First-principles data

AlMe2Cl adsorbed on bare GaP(110), coverage 0.80 per nm², intact / r²SCAN+rVV10 (remark: this method missed its lab check) / E(adsorbate/surface) − E(surface) − ½E([AlMe2Cl]2): -1.09 eV
a free-standing (01-12) film of 14 cation layers cut from α (corundum, R-3c) Ga2O3, indexed on a 5.0 × 5.0 × 13.4 Å cell, bare / r²SCAN+rVV10 (remark: not checked against measurements) / average bond distance in metal layer 7 counting inward from the surface (mean of top and bottom): 1.983 Å
beta-Si$_3$N$_4$ in P6$_3$/m, Si-site Sr (Sr$_{\mathrm{Si}}$) / DFT-r2SCAN (remark: this charge state isn't settled) / r$_{min}$(Sr–N), charge state q = -2: 2.36 Å / strontium displacement from the lattice site in the -2 charge state: 2.25 Å
pristine (001) facet of C54-type TiSi$_2$, C atom (in C2H6NSn; bonded to 3 H and N, and to Ti of the surface) of reacted Sn(NMe2)4 (split into C2H6NSn (on Si and Ti), 2 × C2H6N (on Ti) and C2H6N (on Si)), coverage 0.64 per nm² / r²SCAN ΔSCF on r²SCAN+rVV10 geometries (remark: its lab check passed, but had no case like this; the thin slab distorts; the surface is metastable, as it has a lower form; other products may be lower) / Fermi-referenced C 1s XPS binding energy calibrated to a single measured peak: 285.80 eV
Ru in P6$_3$/mmc, Ru-site Ga at the energy barrier top for 1/3[$\bar{1}$2$\bar{1}$0] shear on (10$\bar{1}$0) / RPBE on r²SCAN geometries (remark: not checked against measurements) / ΔE$_{seg}$ (site adjacent to the fault plane, nearest position, negative = segregation favored): -0.377 eV / ΔE$_{seg}$ (most favorable site near the fault, negative = segregation favored): -0.582 eV
the aqueous cleavage of the Si-N bond of Si(CH3)(OH)2-NHSiH3 (a cluster model of SiCN) by HF2⁻, 3 further explicit waters, etchant at 1 mol/L, associative path / ωB97M-V/SMD//B3LYP-D4 (remark: this method missed its lab check; ωB97M-V's Si-N barriers are far below those from measured etch rates) / gas-phase electronic contribution to the activation free energy at 25 °C: 37.1 kJ mol⁻¹ / solvation part of ΔG$_{act}$ (continuum model, T = 25 °C): -46.1 kJ mol⁻¹ / ZPE contribution to ΔG‡ at 25 °C: 18.1 kJ mol⁻¹ / thermal correction to ΔH‡ at 25 °C (ZPE not included): -1.1 kJ mol⁻¹ / −TΔS‡ at 25 °C: 55.1 kJ mol⁻¹
SiF3 adsorbed on Si-terminated Mo3Si(110) / rev-vdW-DF2 (remark: this method missed its lab check) / E$_{form}$ (ref. HF(g), SiH$_4$(g), H$_2$(g)): -4.60 eV
InGaZnO$_4$ (amorphous, low density, 4.75 g/cm³), O vacancy holding two H (charge +1; as H2; the missing O was bonded to 1 Ga and 2 Zn; nearest metals Ga at 1.8 Å, Zn at 2.6 Å, Zn at 2.8 Å, In at 3.1 Å and Ga at 3.7 Å) / LAK on r²SCAN geometries (remark: not checked against measurements; a learned potential made the glass; the structure isn't a minimum in HSE06; this form is never the stable one in HSE06) / overall ESR hyperfine broadening from In, Ga and H nuclei (standard deviation σ): 121.1 mT / standard deviation of the complete electron paramagnetic resonance line shape from hyperfine coupling to all indium, gallium and hydrogen nuclei but the single largest contributor: 3.9 mT / PR_spin (fraction of cell, ≈170 atoms): 0.025
RhO* + * → Rh* + O* on Rh(211), with * a surface site / r²SCAN+rVV10//rev-vdW-DF2 (remark: this method puts whole depositions too far uphill; the slab's lower magnetic state isn't used) / ΔE of reaction with adsorbates at infinite separation: 0.21 eV
V_O–F complex near the a-HfO$_2$/a-In$_2$O$_3$ interface, 1.3 Å into the amorphous In2O3 from interface 1 / HISS (remark: one site in one model; a nearby site is lower; a lower state of another sort isn't counted; a lower structure may be missing; not checked against measurements) / passivation energy with respect to molecular F$_2$ for E$_F$ at midgap of amorphous In$_2$O$_3$ (exothermic < 0): -2.82 eV / reaction energy of passivation by HF with release of 1/2 H$_2$, Fermi level at midgap of amorphous In$_2$O$_3$ (negative = exothermic): 0.22 eV
(0001)-oriented α-Al$_2$O$_3$ with its surface hydroxylated to 15.3 bridging OH per nm², Ta atom (in C8H24N4Ta; bonded to 4 N, and to O of the surface) of the adsorbed product of the step O-H* + Ta(NMe2)5 → O-Ta(NMe2)4* + HNMe2, coverage 0.73 per nm² / r²SCAN on r²SCAN+rVV10 geometries (remark: the product may have lower forms) / Bader charge on Ta in the ground state: 2.62 e / Bader charge on Ta in the core-hole state, including the charge of the hole: 2.36 e / Bader electron gain ΔN of the adsorbate in response to core ionization (overestimates the transferred charge): 0.29
gas-phase dissociative ionization e⁻ + ScCl2(OEt) → ScCl(OEt)⁺ + Cl + 2 e⁻ / r²SCAN-D4//ωB97X-D3(BJ) (remark: not checked against measurements) / thermodynamic energy threshold E$_{thr}$ at 0 K: 11.44 eV